DFT results

Crystal; Symmetry; Case; Method; Remark; Result
Ca2Sc2AlZn7; Pm; dopants far apart; r2SCAN meta-GGA; -; shortest distance between the two Al atoms 5.350 Å
BaCo6As4; I4/mmm; -; r2SCAN meta-GGA; without LO-TO splitting; highest zone-center phonon frequency 315 cm-1
V6RhCu; Pm-3; -; TM; -; density of states within about 0.4 eV of the Fermi level 1.055 states/eV per atom
RuCrP2(110) slab; Pmc21; thickness t = 8.1 Å; r2SCAN meta-GGA; -; "mean distance to the nearest neighbour 2.324 Å; distance between the film's outermost nuclei 7.493 Å; shortest distance between two atoms 2.242 Å"
WZnAl2; I-4m2; (100) surface, 9.2 Å film; HSE06 hybrid DFT; doubtful: it includes the strain energy of another functional's geometry; surface energy 2.45 J/m2
HfTiSnS6; Cm; -; r2SCANh; doubtful: the k-points may have missed a band edge, or a crossing of bands; computed band gap 1.54 eV
ReCr5; P-1; -; r2SCAN meta-GGA; -; bulk modulus 295 GPa
Ga8BiSe7; C2/m; small pair separation; DFT-LDA; doubtful: it includes the strain energy of another functional's geometry; interaction energy of the pair (negative for attraction) -0.370 eV
SrMgSe2; R-3m; -; PBEsol+D3; -; bulk modulus 56 GPa
Zn2CdHgTeSe3; Cm; -; HSE06 hybrid DFT; -; energy of mixing from Zn2CdHgSe4 and Zn2CdHgTe4 in the I-42m structure 9.693 meV/atom
PdAg8; I4/mmm; neutral Ag interstitial, 27-atom supercell; HISS; doubtful; density of states within about 0.4 eV of the Fermi level 0.173 states/eV per atom
YWB4; Pbam; -; HSE06 hybrid DFT; -; computed smallest direct gap 0.611 eV
CrRu3(100) slab; Imm2; thickness t = 6.7 Å; r2SCAN meta-GGA; doubtful; net magnetic moment 0.30 μB/atom
KNa2CrO4; I-42m; (100) surface, 5.7 Å film; PET-OMat-S (machine-learned potential); -; surface energy 0.38 J/m2
MnGaAlO4; Cmcm; neutral Al-on-Ga antisite, 28-atom supercell; r2SCAN+rVV10; not the ground state; "net spin moment of the cell 20 μB; largest spin moment on one atom 4.428 μB"
Ag2Cr2SnS6(010) slab; C2/m; thickness t = 10.7 Å; GGA-PBEsol; -; net magnetic moment 0.55 μB/atom
TiV2Mo; F-43m; -; r2SCAN meta-GGA; -; "lattice constant a 6.153 Å; density 7.007 g/cm³; mean distance to the nearest neighbour 2.664 Å; shortest distance between two atoms 2.664 Å"
Mn4CoPd2Ni; I4/mmm; -; HSE06 hybrid DFT; -; "density of states within about 0.4 eV of the Fermi level 0.236 states/eV per atom; spin polarisation near the Fermi level -9.19 %; largest spin moment on one atom 4.046 μB"
MnCu2Zn6(010) slab; C2/m; thickness t = 7.6 Å; vdW-DF-cx; "not the ground state; doubtful: it includes the strain energy of another functional's geometry"; surface energy 1.87 J/m2
Ti3In3Al2; -; slab model of the (10-10) surface, thickness ≈ 13 Å, indices referred to the ordered cell, Sn substituted for the outermost Al; GGA-PBEsol; -; "mean distance to the nearest neighbour 2.770 Å; height between the outermost atoms 11.59 Å; distance from a replaced site to the nearest atom of the rest of the film 2.762 Å"
Co3Zn2Ge2; -; slab model of the (0001) surface, thickness ≈ 13 Å, indices referred to the ordered cell, Cd substituted for the outermost Zn; GGA-PBEsol; -; computed band gap 0.00 eV
Si4SOSe6; Cm; -; MACE-MPA-0+D3(BJ) (machine-learned potential); -; "shear modulus (Hill average) 9.06 GPa; Young's modulus (Hill average) 23.18 GPa; highest zone-centre vibration of the computed cell 740.0 cm⁻¹; Poisson's ratio (Hill average) 0.279"
Li5AlS4; P21/m; neutral S vacancy (site 2 of 3), 40-atom cell; HSE06 hybrid DFT; -; "computed widest gap near the Fermi level 3.163 eV; computed gap between filled and empty levels 3.163 eV"
SrCa2Al(110) slab; P4/mmm; thickness t = 10.7 Å; GGA-PBEsol; -; density of states within about 0.2 eV of the Fermi level 0.954 states/eV per atom